(213̄7)-oriented Co₂Fe₅ surface in R3̄m, No. 166 by DFT (r2SCAN) -> work function φ 4.17 eV
(010)-oriented Ge₄Y₃ surface in Cmcm, No. 63 by DFT (r2SCAN) -> work function φ 3.19 eV
(131)-oriented LaPd₃Pt₂ surface in Cmmm, No. 65 by DFT (r2SCAN) -> work function φ 4.42 eV
(102)-oriented Al₂FeMn surface in Pmmm, No. 47 by DFT (r2SCAN) -> work function φ 4.47 eV
Ti3Al2O in P4132, (520) surface by DFT (r2SCAN) -> work function φ 3.87 eV
(211)-oriented Nb₆OsPt surface in Pm3̄, No. 200 by DFT (r2SCAN) -> work function φ 3.97 eV
Y4PtSe3 in I4/mmm, (105) surface by r2SCAN+rVV10 -> work function φ 3.00 eV
(110)-oriented pyrite-type RhTe₂ surface by r2SCAN+rVV10 -> work function φ 4.86 eV
(100)-oriented FeGa₂Mn surface in I4/mmm, No. 139 by DFT (r2SCAN) -> work function φ 4.56 eV
ScTi2N2 in P-3m1, (01-11) surface by r2SCAN+rVV10 -> work function φ 3.08 eV
(101̄0)-oriented NTi₂Zr surface in P6₃/mmc, No. 194 by DFT (r2SCAN) -> work function φ 3.74 eV
(011)-oriented CuSbSe surface in Pnma, No. 62 by r2SCAN+rVV10 -> work function φ 4.86 eV
(130)-oriented CGeV₃ surface in Cmcm, No. 63 by DFT (r2SCAN) -> work function φ 4.53 eV
CaPtSn in Pnma, (210) surface by DFT (r2SCAN) -> work function φ 3.58 eV
(001)-oriented Na₂Zn₃ surface in Immm, No. 71 by DFT (r2SCAN) -> work function φ 2.13 eV
(210)-oriented HfPdSi surface in Pnma, No. 62 by DFT (r2SCAN) -> work function φ 4.37 eV
(130)-oriented AgNSc₃ surface in Imma, No. 74 by DFT (r2SCAN) -> work function φ 3.04 eV
(101̄0)-oriented Cu₂Mg surface in P6₃/mmc, No. 194 by DFT (r2SCAN) -> work function φ 3.79 eV
(43̄1̄1)-oriented Pd₄Th₃ surface in R3̄, No. 148 by r2SCAN+rVV10 -> work function φ 3.46 eV
(131)-oriented LaSe₃Yb surface in Cmcm, No. 63 by r2SCAN+rVV10 -> work function φ 4.92 eV
Y2Ni2Cu in Immm, (001) surface, no spin by DFT (r2SCAN) -> work function φ 2.74 eV
(131)-oriented Hf₃Ni₂Si₃ surface in Cmcm, No. 63, spin-paired calculation by DFT (r2SCAN) -> work function φ 4.36 eV
(001)-oriented Au₁₃Pd₃ surface in C2/m, No. 12 by DFT (r2SCAN) -> work function φ 5.02 eV
(111)-oriented AuHfRh₂ surface in P4/mmm, No. 123 by DFT (r2SCAN) -> work function φ 4.78 eV
(101)-oriented GeHfIr surface in Pnma, No. 62 by DFT (r2SCAN) -> work function φ 3.98 eV
(0001)-oriented CTa₂ surface in R3̄m, No. 166 by DFT (r2SCAN) -> work function φ 5.03 eV
(101̄1)-oriented CdHf₂N surface in P6₃/mmc, No. 194 by DFT (r2SCAN) -> work function φ 3.93 eV
Ca2Au3As in Fmmm, (101) surface by DFT (r2SCAN) -> work function φ 3.17 eV
CaPt4Ga2 in P42/mnm, (301) surface by DFT (r2SCAN) -> work function φ 4.26 eV
(001)-oriented Ga₃ZnZr₃ surface in C2/m, No. 12 by DFT (r2SCAN) -> work function φ 4.66 eV
(100)-oriented BaRhZn₃ surface in Imma, No. 74 by r2SCAN+rVV10 -> work function φ 3.30 eV
(110)-oriented CuFeGa surface in P4/nmm, No. 129 by DFT (r2SCAN) -> work function φ 4.74 eV